Within SevenNet-l3i5 (machine-learned potential), TiAl in Pm-3m, #221 (cell parameters taken from FeAl) (remark: without LO-TO splitting) is found to have a top zone-centre optical mode of 456 cm^-1.
Heusler ScCu2In (under biaxial strain of +2% in the (001) plane, other dimensions fixed) was studied in CHGNet 0.3.0 (machine-learned potential), where its E(ε) − E(0) equals 6.539 meV atom⁻¹ and its ⟨σ∥⟩ (tension positive) equals 2.886 GPa.
CsAgSeF6 in P312, #149 was studied in GGA-PBEsol, where its lowest zone-center optical phonon frequency (negative if imaginary) equals 27.64 cm^-1, its average high-frequency dielectric constant equals 2.400, its n_avg (long-wavelength limit, mean over directions) equals 1.549 and its birefringence Δn (ne − no) equals -0.114.
B2 ScRu in Pm-3m, #221 was studied in AM05, where its electronic density of states near the Fermi level (within about 0.4 eV) equals 0.923 states/eV per atom.
Within revM11, MnZn3Te4 in P-42m, #111 (under biaxial strain of +1.6% in the (110) plane, other dimensions fixed) is found to have a theoretical band-gap energy of 6.2 eV.
Within GGA-PBEsol, SrGa2P2 in P6_3/mmc, #194 (remark: doubtful: the gap is so narrow that the bands may be crossed or inverted) is found to have a theoretical minimum vertical band gap of 0.461 eV.
Within HSE06+BSE, BaHBrCl in Pm (at 1 GPa) is found to have a n_BSE(589 nm) of 1.958.
WSi in P4/nmm (+2% uniaxial strain along [100], other dimensions held) was studied in PET-OMAD-S (machine-learned potential), where its lowest zone-center optical phonon frequency (negative if imaginary) equals 156.9 cm^-1.
MnAlSn in Pnma, #62 (-1.6% (001) biaxial strain) was studied in PBEsol+DMFT, where its maximum dynamically screened moment of a d shell in the paramagnetic state equals 0.319 μ_B and its largest equal-time local magnetic moment of any d shell equals 1.893 μ_B.
AlHf4N4 in I4/m was studied in HSE06 hybrid DFT, where its mean atomic volume equals 12 A^3/atom.
Ba3Br5Cl in Amm2, #38 was studied in optB88-vdW, where its CBM effective mass equals 0.49 m0.
Within r2SCAN meta-GGA, Cd4Hg2S3TeSe2 in Cm, #8 (-3.6% (001) biaxial strain) is found to have a mean atomic volume of 27 A^3/atom.
Ag2CuAl3 in Cmmm, #65 was studied in HSE06 hybrid DFT (remark: without LO-TO splitting), where its top zone-centre optical mode equals 286 cm^-1.
Within r2SCAN meta-GGA, Cu3Ag in P-6m2, #187 is found to have a 300 K lattice-scattering resistivity in the basal plane of 2.979 μΩ cm, a c-axis ρe-ph at 300 K of 3.052 μΩ cm, a dimensionless electron–phonon coupling λel-ph of 0.200 and an electron MFP at 300 K of 26.31 nm.
Within GGA-PBEsol, Ba3SSe2 in P-3m1, #164 is found to have a total (electronic + ionic) dielectric constant of 14.
Within HSE06+D3(BJ), BaSr3Te2Br4 in Pm (remark: doubtful) is found to have a CBM effective mass of 0.56 m0.